Calculated properties

## amorphous gallium zinc oxide with an atomic Ga:Zn ratio of 2:1, Ga atom (bonded to 4 O; 3.56 Å from the defect) at interstitial H (charge -1; as H on metal; nearest metals Ga at 1.5 Å, Zn at 2.4 Å, Ga at 2.5 Å, Ga at 2.9 Å and Ga at 3.3 Å)
r²SCAN results
remark: not checked against measurements; a learned potential made the glass; usually not the lowest form at this charge; without the cell's charged background, about 0.2 eV higher per unit of positive charge; with the core hole its sign may differ
initial-state Ga 1s binding-energy shift (relative to its element's mean in the defect-free film): -0.28 eV
initial-state Ga 1s binding-energy shift (relative to the same atom without the defect): 0.09 eV

## non-crystalline In–Ga–Zn oxide with [In]:[Ga]:[Zn] = 2:3:1, Ga atom (bonded to 4 O; to 5 O without the defect; 2.06 Å from the defect) at an O vacancy holding one H (charge +1; as H on metal; the missing O was bonded to 1 In, 1 Ga and 2 Zn; nearest metals Zn at 1.9 Å, Zn at 2.0 Å, Ga at 2.1 Å, In at 2.4 Å and In at 3.3 Å)
r²SCAN results
remark: not checked against measurements; a learned potential made the glass; without the cell's charged background, about 0.2 eV higher per unit of positive charge; with the core hole its sign may differ
initial-state Ga 1s binding-energy shift (relative to its element's mean in the defect-free film): 0.50 eV
initial-state Ga 1s binding-energy shift (relative to the same atom without the defect): 0.27 eV

## amorphous In-Ga oxide (In:Ga = 1:5), Ga atom (bonded to 4 O; 3.35 Å from the defect) at interstitial H (charge -1; as H on metal; nearest metals Ga at 1.5 Å, Ga at 2.7 Å, Ga at 2.9 Å, In at 3.2 Å and Ga at 3.3 Å)
r²SCAN results
remark: not checked against measurements; a learned potential made the glass; usually not the lowest form at this charge; includes a lasting rearrangement of the glass; without the cell's charged background, about 0.2 eV higher per unit of positive charge; with the core hole its sign may differ
initial-state Ga 1s binding-energy shift (relative to its element's mean in the defect-free film): 0.32 eV
initial-state Ga 1s binding-energy shift (relative to the same atom without the defect): -0.06 eV

## amorphous gallium zinc oxide with an atomic Ga:Zn ratio of 5:1, Ga atom (bonded to 4 O; 3.68 Å from the defect) at an O vacancy holding two H (charge 0; as two H on metals; the missing O was bonded to 3 Ga; nearest metals Ga at 1.9 Å, Ga at 2.1 Å, Ga at 2.6 Å, Ga at 3.0 Å and Ga at 3.4 Å)
r²SCAN results
remark: not checked against measurements; a learned potential made the glass; with the core hole its sign may differ
initial-state Ga 1s binding-energy shift (relative to its element's mean in the defect-free film): -0.09 eV
initial-state Ga 1s binding-energy shift (relative to the same atom without the defect): -0.07 eV

## am-Ga2O3, Ga atom (bonded to 4 O; 2.66 Å from the defect) at interstitial H (charge -1; as H on metal; nearest metals Ga at 1.6 Å, Ga at 2.0 Å, Ga at 2.7 Å, Ga at 2.9 Å and Ga at 2.9 Å)
r²SCAN results
remark: not checked against measurements; a learned potential made the glass; usually not the lowest form at this charge; without the cell's charged background, about 0.2 eV higher per unit of positive charge; with the core hole its sign may differ
initial-state Ga 1s binding-energy shift (relative to its element's mean in the defect-free film): -0.27 eV
initial-state Ga 1s binding-energy shift (relative to the same atom without the defect): -0.21 eV

## am-InGaZnO4, Ga atom (bonded to 4 O; 3.95 Å from the defect) at an O vacancy with one H 2.7 Å away (charge -1; as H on metal; the missing O was bonded to 1 In and 2 Zn; the metals nearest to the vacant site are Zn at 1.2 Å, Zn at 1.8 Å, In at 2.3 Å, Ga at 2.9 Å and Ga at 2.9 Å)
r²SCAN results
remark: not checked against measurements; a learned potential made the glass; metals trap two of the electrons, and in HSE06 such forms are almost never as stable as charge +1; without the cell's charged background, about 0.2 eV higher per unit of positive charge; with the core hole its sign may differ
initial-state Ga 1s binding-energy shift (relative to its element's mean in the defect-free film): 0.46 eV
initial-state Ga 1s binding-energy shift (relative to the same atom without the defect): 0.07 eV